Task: estimate the HSE06 on r2SCAN+rVV10 geometries result for HfO2:Sn (Pca2₁, Sn on 12.5% of cation sites) (fully relaxed, one Hf28Sn4O64 SQS, lowest unconstrained polarization switching pathway found for 32 f.u.) (remark: not checked against measurements; the saddle is unconfirmed).
Answer: polarisation switching barrier 3.9 meV per formula unit

Task: estimate the RPBE on rescaled PBEsol geometries result for a freestanding 0.58-nm-diameter nanowire oriented along the [0001] direction of Co (cobalt) (#194) (10 atoms per unit cell, T = 300 K, transport along the wire axis) (remark: not checked against measurements; a lower magnetic state may have been missed).
Answer: ballistic conductance 5.12 G₀, ballistic conductance normalised to cross-sectional area 1.45 ×10¹⁵ S/m², ballistic conductance per unit area normalised by its bulk value 1.09, bulk-normalized conductivity (CRTA, same τ as bulk) 1.29 and majority-spin fraction of the ballistic conductance 49 %

Task: estimate the DFT-HSE06 result for Sb on Al's site in α-Al2O3 (R-3c) (net spin 1 μB at charge +1 and 0 μB at charge 0) (remark: one charge is never the lowest (negative U); such values missed their lab check).
Answer: emission linewidth at 0 K for electron capture by the +1 charge state 0.75 eV and PL FWHM (0 K, hole capture, initial charge 0) 0.69 eV

Task: estimate the PBEsol + Boltzmann transport result for flat, uncontaminated (110) face of C49 ZrSi2 with Si as the outermost layer (cut leaving the top layer 0.37 Å over a (Si) layer, smallest surface repeat unit) (remark: the same calculation in r2SCAN missed its lab check on pure metals).
Answer: complement of the specularity parameter, 1 - p (0 for specular scattering) 0.694, resistivity increase due to surface scattering times film thickness, per surface, for thick films, averaged over the direction of current flow 37.87 μΩ cm nm, Δρ·d per surface, thick-film limit, I ∥ [001] 24.79 μΩ cm nm, Δρ·d per surface, thick-film limit, I ∥ [1-10] 50.99 μΩ cm nm, pre-relaxation diffuseness 1 - p of electron scattering (0 if perfectly specular) 0.681 and slope of film resistivity versus inverse thickness per surface, thick-film limit, if surface scattering were fully diffuse 54.54 μΩ cm nm